Within MN12-SX, LiSeAsS in Cm, monoclinic ((100)-plane biaxial strain: +1%, cell clamped out of plane) is found to have a strong-absorption onset (α = 10 μm⁻¹) of 1.084 eV, a 589 nm reflectivity of 34.42 %, a n(589 nm) of 2.768, an Im(ñ) at 589 nm of 1.639, a n(193 nm) of 2.059 and an Im(ñ) at 193 nm of 1.339. Cd$_4$ZnO$_5$ in R3m, rhombohedral (at 2 gigapascals) was studied in DFT (r2SCAN), where its strong-absorption onset (α = 10 μm⁻¹) equals 1.859 eV, its 589 nm reflectivity equals 13.68 %, its n(589 nm) equals 2.000, its Im(ñ) at 589 nm equals 0.518, its n(193 nm) equals 1.824 and its Im(ñ) at 193 nm equals 0.568. In experiments on unstrained CuInS2 (chalcopyrite, I-42d), the refractive index is 2.6. Within DFT (r2SCAN), CuAu-ordered CuInS2 in P-4m2 (+1.6% biaxial strain in the (001) plane, other dimensions held) is found to have a strong-absorption onset (α = 10 μm⁻¹) of 1.796 eV, a 589 nm reflectivity of 24.55 %, a n(589 nm) of 2.745, an Im(ñ) at 589 nm of 0.727, a n(193 nm) of 1.980 and an Im(ñ) at 193 nm of 1.775. In the lab, unstrained BaTiO3 (perovskite, P4mm) shows a refractive index of 2.4. tetragonal barium titanate in P4mm, tetragonal (strained +3.6% in shear between [100] and [001]) was studied in MN15, where its strong-absorption onset (α = 10 μm⁻¹) equals 5.995 eV, its 589 nm reflectivity equals 12.54 %, its n(589 nm) equals 2.096, its Im(ñ) at 589 nm equals 0.000, its n(193 nm) equals 2.905 and its Im(ñ) at 193 nm equals 0.458. Within r2SCAN+D3(BJ), AlAsSiS in P3m1 (+0.5% biaxial strain in the (0001) plane) is found to have a strong-absorption onset (α = 10 μm⁻¹) of 2.847 eV, a 589 nm reflectivity of 26.86 %, a n(589 nm) of 3.152, an Im(ñ) at 589 nm of 0.001, a n(193 nm) of 2.556 and an Im(ñ) at 193 nm of 2.147. MgB$_2$GeO$_6$ in R$\bar{3}$, rhombohedral was studied in DFT-PBEsol, where its strong-absorption onset (α = 10 μm⁻¹) equals 5.665 eV, its 589 nm reflectivity equals 9.472 %, its n(589 nm) equals 1.889, its Im(ñ) at 589 nm equals 0.000, its n(193 nm) equals 2.307 and its Im(ñ) at 193 nm equals 0.380. Cd2Pb2Se3Te in P3m1 was studied in WC, where its strong-absorption onset (α = 10 μm⁻¹) equals 1.661 eV, its 589 nm reflectivity equals 31.36 %, its n(589 nm) equals 3.206, its Im(ñ) at 589 nm equals 0.997, its n(193 nm) equals 1.296 and its Im(ñ) at 193 nm equals 1.843. Within DFT (r2SCAN), ScIn$_6$GaN$_8$ in P3m1, trigonal is found to have a strong-absorption onset (α = 10 μm⁻¹) of 2.430 eV, a 589 nm reflectivity of 20.21 %, a n(589 nm) of 2.578, an Im(ñ) at 589 nm of 0.350, a n(193 nm) of 1.997 and an Im(ñ) at 193 nm of 1.415. Measurements on BeO (hexagonal, P63mc) find a refractive index of 1.72 (at 589 nm). Within mBEEF, beta-beryllium oxide is found to have a strong-absorption onset (α = 10 μm⁻¹) of 9.120 eV, a 589 nm reflectivity of 6.019 %, a n(589 nm) of 1.650, an Im(ñ) at 589 nm of 0.000, a n(193 nm) of 1.765 and an Im(ñ) at 193 nm of 0.000. AlBiSe in Pnma, orthorhombic was studied in LAK, where its strong-absorption onset (α = 10 μm⁻¹) equals 2.215 eV, its 589 nm reflectivity equals 32.92 %, its n(193 nm) equals 1.398 and its Im(ñ) at 193 nm equals 1.897. In experiments on BiF3 (cubic, Fm-3m) at ambient pressure, the refractive index is 1.74 (at 589 nm). BiF3 in P63/mmc (at 10 GPa) was studied in r2SCANh, where its strong-absorption onset (α = 10 μm⁻¹) equals 6.966 eV, its 589 nm reflectivity equals 9.201 %, its n(589 nm) equals 1.871, its Im(ñ) at 589 nm equals 0.000, its n(193 nm) equals 2.428 and its Im(ñ) at 193 nm equals 0.000. CdHg$_2$S$_3$ in Cc, monoclinic was studied in GAM, where its strong-absorption onset (α = 10 μm⁻¹) equals 1.907 eV, its 589 nm reflectivity equals 25.27 %, its n(589 nm) equals 2.889, its Im(ñ) at 589 nm equals 0.583, its n(193 nm) equals 1.847 and its Im(ñ) at 193 nm equals 1.419. MgPbP$_2$ in I$\bar{4}$2d, tetragonal ([001] axis strained by +2.4%, remaining dimensions unchanged) was studied in GAM, where its strong-absorption onset (α = 10 μm⁻¹) equals 1.361 eV, its 589 nm reflectivity equals 35.17 %, its n(589 nm) equals 3.166, its Im(ñ) at 589 nm equals 1.476, its n(193 nm) equals 1.530 and its Im(ñ) at 193 nm equals 2.213. Within DD-r2SCANH, Na$_2$ZnSiSe$_4$ in I$\bar{4}$2m, tetragonal (fixed Na$_2$CdSiSe$_4$ cell) is found to have a strong-absorption onset (α = 10 μm⁻¹) of 3.898 eV, a 589 nm reflectivity of 14.17 %, a n(589 nm) of 2.208, an Im(ñ) at 589 nm of 0.000, a n(193 nm) of 2.445 and an Im(ñ) at 193 nm of 1.149. Measurements on GeO2 (quartz, P3121) find a refractive index of 1.735. GeO2 in Ama2 was studied in hybrid DFT (HSE06), where its strong-absorption onset (α = 10 μm⁻¹) equals 6.373 eV, its 589 nm reflectivity equals 5.102 %, its n(589 nm) equals 1.584, its Im(ñ) at 589 nm equals 0.000, its n(193 nm) equals 1.931 and its Im(ñ) at 193 nm equals 0.163. As measured, unstrained MoO3 (Pnma) has a refractive index of 2.3. Within MS-B86bl, ε-molybdenum trioxide (ε$_{biax}$ = -1.5% in the (001) plane) is found to have a strong-absorption onset (α = 10 μm⁻¹) of 3.192 eV, a 589 nm reflectivity of 21.73 %, a n(589 nm) of 2.746, an Im(ñ) at 589 nm of 0.000, a n(193 nm) of 1.578 and an Im(ñ) at 193 nm of 1.262. Within DFT-PBEsol, cadmium titanate in Pnma, orthorhombic (under uniaxial strain of +0.8% in the [001] direction) is found to have a strong-absorption onset (α = 10 μm⁻¹) of 2.574 eV, a 589 nm reflectivity of 26.85 %, a n(589 nm) of 3.151, an Im(ñ) at 589 nm of 0.001, a n(193 nm) of 1.978 and an Im(ñ) at 193 nm of 1.243. Within AK13, PbGe2SSe2 in Imm2 (at 4 GPa) is found to have a strong-absorption onset (α = 10 μm⁻¹) of 1.342 eV, a 589 nm reflectivity of 51.09 %, a n(589 nm) of 5.114, an Im(ñ) at 589 nm of 2.108, a n(193 nm) of 0.847 and an Im(ñ) at 193 nm of 1.867. InAlCl$_6$ in C2, monoclinic (under uniaxial strain of +1.5% in the [100] direction) was studied in EV93, where its strong-absorption onset (α = 10 μm⁻¹) equals 4.632 eV, its 589 nm reflectivity equals 9.008 %, its n(589 nm) equals 1.858, its Im(ñ) at 589 nm equals 0.000, its n(193 nm) equals 2.291 and its Im(ñ) at 193 nm equals 0.298. Cs$_2$AuRhF$_6$ in Fm$\bar{3}$m, cubic was studied in DFT-PBEsol, where its strong-absorption onset (α = 10 μm⁻¹) equals 1.642 eV, its 589 nm reflectivity equals 21.67 %, its n(589 nm) equals 1.895, its Im(ñ) at 589 nm equals 1.138, its n(193 nm) equals 1.660 and its Im(ñ) at 193 nm equals 0.537. AuNCO in Pm, monoclinic was studied in hybrid DFT (HSE06), where its strong-absorption onset (α = 10 μm⁻¹) equals 2.018 eV, its 589 nm reflectivity equals 25.41 %, its n(589 nm) equals 2.925, its Im(ñ) at 589 nm equals 0.530, its n(193 nm) equals 1.946 and its Im(ñ) at 193 nm equals 1.697. BaZrTiO5 in C2/c (on the lattice of BaZrGeO5) was studied in DFT (r2SCAN), where its strong-absorption onset (α = 10 μm⁻¹) equals 4.702 eV, its 589 nm reflectivity equals 12.60 %, its n(589 nm) equals 2.100, its Im(ñ) at 589 nm equals 0.000, its n(193 nm) equals 2.393 and its Im(ñ) at 193 nm equals 0.935. Within HSE12s, perovskite yttrium scandate is found to have a strong-absorption onset (α = 10 μm⁻¹) of 7.068 eV, a 589 nm reflectivity of 10.75 %, a n(589 nm) of 1.976, an Im(ñ) at 589 nm of 0.000, a n(193 nm) of 2.445 and an Im(ñ) at 193 nm of 0.000. Within hybrid DFT (HSE06), M'-lutetium tantalate (ε$_{biax}$ = -1.5% in the (010) plane) (remark: doubtful: the result may have an error that comes from the set-up or the analysis) is found to have a strong-absorption onset (α = 10 μm⁻¹) of 6.247 eV, a 589 nm reflectivity of 12.36 %, a n(589 nm) of 2.084, a n(193 nm) of 2.970 and an Im(ñ) at 193 nm of 0.329.